Al2 Cu1 Ir2 Mn1 Zr2 (P-4m2) / HSE / density of states within about 0.2 eV of the Fermi level 0.249 states/eV per atom
C5 Mo1 Si2 Ti2 (P3m1), ordered P3m1 structure with 0% unlike-atom pairs / RPA@r2SCAN / energy relative to the P3m1 order with 25% unlike pairs 36.77 meV/atom
Zr3Co4Ge2Si2 (Immm) / r²SCAN / volume 14 Å³ per atom
BeCuSn2As4 (I-4) / PET-MAD-S 1.6 (machine-learned potential) / lowest optical phonon at the zone centre (negative if imaginary) 77.10 cm⁻¹
Ge4 Hf1 Ta6 Zr1 (Amm2) / PET-OMat-S (machine-learned potential) (remark: without LO-TO splitting) / highest zone-center phonon frequency 269 cm⁻¹
C6 Si3 Sn1 Ta2 (P1) / optB88-vdW (remark: doubtful: it includes the strain energy of another functional's geometry) / formation energy 0.5 eV per atom
PdAgZnAl (F-43m) / GGA-PBEsol / elastic constant C44 77.27 GPa / Poisson's ratio (Hill average) 0.378
Cu2 Ge1 (Pnma) / WC / density of states within about 0.4 eV of the Fermi level 0.301 states/eV per atom
Cl1 Cs1 O2 (Cmcm), +1.5% equibiaxial strain in (100) / HSE (remark: doubtful) / mean electron effective mass 0.91 electron masses
ZnPb3O4 (Amm2) / GW (G₀W₀@r2SCAN) / calculated smallest direct gap 1.204 eV / median energy of the optical transitions 5.503 eV
Al1 Ni1 Ti6 (Pm-3), (001) plane strained biaxially by +1%, remaining dimensions unchanged / r²SCAN / mean distance to the nearest neighbour 2.528 Å / shortest distance from Al to its first shell of neighbours 2.827 Å / longest distance from Al to its first shell of neighbours 2.846 Å
γ-nitrogen (N) / r2SCAN+D3(BJ) (remark: doubtful: two programs disagree under rVV10) / volume 21 Å³ per atom
C6H10N4O (P-1) / DD-RSH-CAM / calculated smallest direct gap 7.589 eV
Ba3 O8 Si2 Sr1 (Amm2) / HSE06+BSE / refractive index at 589 nm with excitons 2.083
K3 Se1 Ta1 Te3 (R3m), uniaxial strain ε = +0.5% along [0001] / MACE-MPA-0 (machine-learned potential) / volume 40 Å³ per atom
Cl4 Cs2 Pb1 (C2/m) / PET-OMat-S (machine-learned potential) (remark: without LO-TO splitting) / highest zone-center phonon frequency 190 cm⁻¹